[scalar-relativistic r2SCAN] neutral Ne atom interacting with a neutral Rh atom in vacuum, unrestricted formalism, lowest electronic state obtained: N_α − N_β at R = 1.1 Å = 1, N_α − N_β at R = 1.2 Å = 1, N_α − N_β at R = 1.3 Å = 1, N_α − N_β at R = 1.4 Å = 1, N_α − N_β at R = 1.5 Å = 1, N_α − N_β at R = 1.6 Å = 1
[ωB97X-D3(BJ)] gaseous TaCl4⁺, singlet, cation of: tantalum tetrachloride: energy of zero-point vibrations = 0.157 eV, lowest normal-mode frequency (harmonic) = 122 cm^-1, highest ν_harm = 483 cm^-1
[HSE06 on r2SCAN+rVV10 geometries] T-phase (P42/nmc) Hf0.5Zr0.5O2 (110) film with 6 layers of metal ions and vacuum on both sides, indexed on a 3.6 × 3.6 × 5.2 Å cell, Hf and Zr in alternate planes, at +3% biaxial strain, bare, held to its symmetry (remark: not checked against measurements; keeps its phase only while its symmetry is held; the k-mesh can miss a band edge): average ionization potential of the two surfaces = 7.74 eV, mean of the top- and bottom-surface EAs = 3.14 eV, calculated energy gap (counting any surface states) = 4.6 eV
[HSE06 on r2SCAN geometries] crystalline SiGe (F-43m) containing 6.25 Al_Ge impurities per hundred Ge sites (1.5×10²¹ cm⁻³), ordered alloy, neutral dopants in a periodic supercell, undoped r2SCAN lattice parameters, without SOC (remark: not checked against measurements): number of free holes contributed by each dopant atom = 1, calculated energy gap of the pure host crystal = 1.091 eV
[r2SCAN-D4//PBE0-D3(BJ)] gas-phase reaction MoO2Cl2(NMe3) → MoO2Cl2 + NMe3 (remark: this method missed its lab check): bond dissociation enthalpy, ΔH_298 = 82.1 kJ/mol
[HSE06//r2SCAN+rVV10] pristine monoclinic ZrO2(-111) slab after adding 10.5 HBr per nm² as adsorbate, removal of one surface atom as H2O(g), in-plane supercell area: 1.33 nm2 (remark: not checked against measurements; a rebuilt layer, which a real surface needn't reach; an upper bound): lowest removal energy found among the sites, with any ligands supplied by the surface = 0.71 eV
[harmonic transition-state theory on RPBE//rev-vdW-DF2] reaction Ir(cod)(Cp)* + O* → Ir(cod)* + cyclo[CH(O)CHCHCHCH]* on Ir(211), cod: 1,5-cyclooctadiene (remark: the path may rise further; a much lower path may exist; only an estimate, as no saddle converged): log10 of the forward rate constant in site⁻¹ s⁻¹ at 200 °C and unit coverages = 2.2, log10 of the forward rate constant in site⁻¹ s⁻¹ at 300 °C and unit coverages = 4.0, log10 of the forward rate constant in site⁻¹ s⁻¹ at 400 °C and unit coverages = 5.2, log10 of the site-normalized backward rate constant in s⁻¹ at unit coverages, 300 °C = -16.5
[optB88-vdW//r2SCAN+rVV10] amorphous Si3N4 with 4.3 NH2 and 4.3 NH per nm², reaction N-H* + Hf(MeCp)2Me(OMe) → N-Hf(MeCp)2(OMe)* + CH4 (Hf(MeCp)2Me(OMe) = methoxo(methyl)bis(methylcyclopentadienyl)hafnium) at a full inhibitor layer of acetylacetone (enol) (bound by Hacac + NH2* → C5H7O2* + NH3; 3.4 per nm²), less one molecule per cell,, 1.16 nm² cell (remark: not checked against measurements; an unconfirmed saddle; its edge-sharing tetrahedra may be unusually reactive; one patch of a glass that a learned potential made; the slab has a lower form): transition-state energy referenced to the reactants at infinite separation = 1.00 eV, E_a from the adsorbed state = 2.21 eV, transition-state destabilization by the inhibitor (positive if raised), inhibited minus uninhibited surface at their respective best sites = 1.16 eV
[PBE0-D3(BJ)//ωB97X-D3(BJ)] gaseous SO2(OH), name: hydroxodioxosulfur (remark: not checked against measurements): vertical ionization potential = 10.97 eV, adiabatic ionization potential = 9.64 eV, vertical electron affinity = 2.19 eV, adiabatic electron affinity = 3.06 eV, vertical photodetachment energy of the anion = 3.71 eV
[harmonic transition-state theory on rev-vdW-DF2] reaction Al(CH3CH(CH2)CH3)(Me-amd)* → Al(Me-amd)* + CH3CH(CH2)CH3* on Al-terminated θ-CuAl2(001), Me-amd: N,N'-dimethylacetamidinate (remark: this method missed its lab check on barriers): log10 k_f(200 °C) in s⁻¹ = 4.7, log10 k_f(300 °C) in s⁻¹ = 6.0, log10 k_f(400 °C) in s⁻¹ = 7.0, log10 of the site-normalized backward rate constant in s⁻¹ at unit coverages, 300 °C = 8.5
[PBEsol ΔSCF on r2SCAN geometries] wurtzite aluminium nitride (P63mc), aluminum self-interstitial, charge -1, atom: Al with 1 N at 1.80 Å and 5 Al at 2.18 to 2.59 Å, part of the defect (remark: such values missed their lab check, which had only other elements): Al 2p XPS chemical shift relative to the defect-free host = -2.71 eV
[RPBE//rev-vdW-DF2] reaction Ru(acac)2(CO)2* → Ru(acac)(CO)2* + acac* on Ru(0001), acac: acetylacetonate (remark: this method puts whole depositions too far uphill): reaction energy for separately adsorbed reactants and products = -0.88 eV
[r²SCAN] a-InGaZnO (In:Ga:Zn = 3:2:1), O atom (bonded to 1 In and 2 Ga; 2.70 Å from the defect) at an O vacancy holding one H (charge +1; as H on metal; the missing O was bonded to 2 In and 2 Ga; nearest metals In at 2.0 Å, Ga at 2.3 Å, In at 2.3 Å, Ga at 2.4 Å and In at 2.9 Å) (remark: such values missed their lab check; a learned potential made the glass; the sign means little, as η is near 1): ¹⁷O C_Q = 4.75 MHz, asymmetry parameter η of the electric field gradient tensor = 0.99
[PBEsol] polar Pca2₁ phase of ZrO2 with 6.25 cat.% La and H on 3.12% of anion sites, zero pressure, one Zr30La2O62H2 SQS (remark: not checked against measurements): bulk modulus K (VRH) = 195 GPa, Hill average of the shear modulus, μ_H = 95 GPa
[transition-state theory with Eckart tunneling on ωB97M-V//ωB97X-D3(BJ)] gas-phase protolysis MnCp2 + N2H4 → Mn(NH2NH)Cp + CpH (remark: this method missed its lab check on rates; a ground state's spin is unsure): log10 of the high-pressure-limit rate constant (cm³ molecule⁻¹ s⁻¹) at 100 °C = -24.6, log10 of the high-pressure-limit rate constant (cm³ molecule⁻¹ s⁻¹) at 200 °C = -22.3, log10 of the high-pressure-limit rate constant (cm³ molecule⁻¹ s⁻¹) at 300 °C = -20.8, log10 of the high-pressure-limit rate constant (cm³ molecule⁻¹ s⁻¹) at 400 °C = -19.7
[RPBE] Si dangling bond bonded to two C atoms and one N atom near the interface between nitrided SiO2 and 4H-SiC(11-20), 0.6 Å into the 4H-SiC from interface 1, total charge 0, reaction: Si• + HF → Si-F + H (remark: one path at one site in one model; the products have a lower arrangement; not checked against measurements): back-reaction barrier, E_b,rev = 0.92 eV, ΔE = E_final − E_initial = -0.25 eV
[binary-encounter-Bethe (BEB) theory on Hartree-Fock orbitals with an ωB97M-V threshold] gaseous ScO(OH), name: hydroxooxoscandium (remark: not checked against measurements; Hartree-Fock's electronic state may differ from DFT's): Maxwell-averaged electron ionisation rate coefficient ⟨σv⟩ at T_e = 2 eV = 3e-16 m³/s, Maxwell-averaged electron ionisation rate coefficient ⟨σv⟩ at T_e = 3 eV = 2.2e-15 m³/s, Maxwell-averaged electron ionisation rate coefficient ⟨σv⟩ at T_e = 5 eV = 1.2e-14 m³/s, Maxwell-averaged electron ionisation rate coefficient ⟨σv⟩ at T_e = 10 eV = 5.7e-14 m³/s
[r2SCAN+rVV10] one Au atom on free-standing pristine graphene, at 2% biaxial tension (remark: not checked against measurements): cross-layer diffusion barrier starting at the landing site = 10.31 eV
[LAK ΔSCF on r2SCAN geometries] reduced-density amorphous InGaZnO4 (ρ = 5.53 g cm⁻³), In atom (neighbours O at 2.12, 2.15, 2.26 and 2.28 Å; H at 1.72 Å; nearest metal Zn at 3.24 Å; 1.72 Å from the defect) at interstitial H (charge -1; as H on metal; nearest metals In at 1.7 Å, Ga at 2.9 Å, In at 2.9 Å, Ga at 3.4 Å and Ga at 3.5 Å) (remark: not checked against measurements; a learned potential made the glass; usually not the lowest form at this charge; includes a lasting rearrangement of the glass; without the cell's charged background, about 0.2 eV higher per unit of positive charge): indium 3d core-level binding energy minus its mean value in the film without defects = -0.23 eV
[scalar-relativistic r2SCAN] an isolated pair of neutral Se and Ba atoms, lowest electronic state found, head-on collision, by centre-of-mass energy (remark: not checked against measurements): internuclear separation at closest approach for E = 1000 eV = 0.683 angstrom, internuclear separation at closest approach for E = 3000 eV = 0.4803 angstrom
[r²SCAN] cubic hafnium(III) nitride (HfN) (Fm-3m), nickel diffusion by exchange with a vacancy, substitutional on the N site, paired with V_N: nickel Bader net charge in the minimum-energy state = -1.99 e, μ(Ni) in the lowest-energy state = 0.0 μ_B, ΔV_rel (ground state) = 9.7 Å3, shortest Ni–Hf interatomic distance in the most stable configuration = 2.35 angstrom
[scalar-relativistic PBE0] neutral Be atom interacting with a neutral Sr atom in vacuum, lowest-energy state found, with respect to the isolated atoms (remark: not checked against measurements): V(r = 0.8 Å) = 94.94 eV, V(r = 0.9 Å) = 63.56 eV, V(r = 1 Å) = 42.67 eV, V(r = 1.1 Å) = 28.87 eV, V(r = 1.2 Å) = 19.86 eV, V(r = 1.3 Å) = 14.04 eV
[r²SCAN] amorphous Ga2O3, Ga atom (bonded to 5 O; 2.68 Å from the defect) at an O vacancy holding two H (charge 0; as two H on metals; the missing O was bonded to 3 Ga; nearest metals Ga at 1.6 Å, Ga at 1.8 Å, Ga at 2.7 Å, Ga at 2.8 Å and Ga at 3.4 Å) (remark: such values missed their lab check; a learned potential made the glass): NQCC C_Q for Ga-71 = 44.4 MHz, asymmetry parameter η of the electric field gradient tensor = 0.37
[r²SCAN] amorphous In-Ga-Zn oxide (In:Ga:Zn = 1:4:1), O atom (bonded to 3 Ga; 2.96 Å from the defect) at an O vacancy (charge 0; the missing O was bonded to 3 Ga; nearest metals Ga at 1.5 Å, Ga at 1.7 Å, Ga at 2.3 Å, Ga at 3.1 Å and Zn at 3.1 Å) (remark: such values missed their lab check; a learned potential made the glass): ¹⁷O C_Q = 4.93 MHz, asymmetry parameter η of the electric field gradient tensor = 0.76
[scalar-relativistic MP2] neutral Al atom interacting with a neutral Ta atom in vacuum, lowest-energy state found, with respect to the isolated atoms (remark: not checked against measurements; lacks spin-orbit coupling, which matters here): V(r = 0.9 Å) = 175.0 eV, V(r = 1 Å) = 113.8 eV, V(r = 1.1 Å) = 73.24 eV, V(r = 1.2 Å) = 47.33 eV, V(r = 1.3 Å) = 30.94 eV, V(r = 1.4 Å) = 20.29 eV
[r²SCAN] rhombohedral lanthanum aluminium oxide, fluorine dopant on an oxygen site, charge +1, atom: Al with 5 O at 1.82 to 1.88 Å and 1 F at 2.02 Å, 2.0 Å from the defect: ground-state Bader charge of Al = 2.52 e, Bader charge difference Δq of Al (defective minus pristine crystal) = 0.00 e
[r²SCAN] a-InGaZnO (In:Ga:Zn = 10:1:1), O atom (bonded to 3 In; 3.43 Å from the defect) at an O vacancy holding one H (charge +1; as H on metal; the missing O was bonded to 3 In; nearest metals In at 1.9 Å, In at 2.2 Å, In at 2.8 Å, In at 3.3 Å and In at 3.6 Å) (remark: not checked against measurements; a learned potential made the glass; without the cell's charged background, about 0.2 eV higher per unit of positive charge; with the core hole its sign may differ): initial-state chemical shift of the O 1s binding energy from its mean in the defect-free film = -0.25 eV, defect-induced initial-state shift in the O 1s binding energy of the same atom = 0.16 eV
[HSE06 on r2SCAN geometries] a-InGaZnO (In:Ga:Zn = 5:1:3), O atom (bonded to 2 In and 2 Zn at 1.95 to 2.20 Å), non-defective cell, melt-quench realization 4 (remark: such values missed their lab check; a learned potential made the glass): ¹⁷O C_Q = -1.90 MHz
[HSE06] N on O's site in a stack of amorphous SiO2 between Ru(0001) electrodes with 1.1 more O per nm², 6.9 Å from the electrode's outer plane at interface 1, in the amorphous SiO2, at a site bonded to 2 Si, 10.5×10¹³ per cm² (remark: one site in one model; includes a false magnetism of the electrode): distance from the N atom to its nearest bonded neighbour, Si = 1.63 angstrom
[harmonic transition-state theory on RPBE//rev-vdW-DF2] reaction Al(Me-amd)* → Al* + Me-amd* on Al/Ni-terminated NiAl(110), Me-amd: N,N'-dimethylacetamidinate (remark: the saddle has no imaginary mode on a rigid slab; DFT didn't follow the whole path): log10 k_f(200 °C) in s⁻¹ = -11.2, log10 k_f(300 °C) in s⁻¹ = -7.5, log10 k_f(400 °C) in s⁻¹ = -4.8, log10 of the site-normalized backward rate constant in s⁻¹ at unit coverages, 300 °C = 8.2
[ωB97X-D3(BJ)] gaseous SnCl2(PMe3)⁻, doublet, anion of: dichloro(trimethylphosphine)tin: Sn Hirshfeld charge = -0.06 e, lowest net atomic charge on Cl from Hirshfeld population analysis = -0.52 e, highest Hirshfeld charge on any Cl atom = -0.49 e, Hirshfeld charge on the trimethylphosphine ligand = 0.08 e, Hirshfeld atomic spin population of tin = 0.80, lowest Hirshfeld atomic spin density among the Cl atoms = 0.03
[r2SCAN-D4/SMD//B3LYP-D4] the aqueous cleavage of the Ge-Ge bond of Ge(GeH3)(OH)2-GeH3 (a cluster model of germanium) by HF with acetic acid, 3 further explicit waters, etchant at 1 mol/L, its parts already together, associative path (remark: this method missed its lab check; ωB97M-V's barriers for Ge and SiGe are far above those from measured etch rates): free energy of activation ΔG_act (25 °C, max. rise from reactants or any prior minimum) = 123.2 kJ/mol, log10 k (Eyring, per bond, k in s⁻¹, 25 °C, 1 M preassociated etchant) = -8.8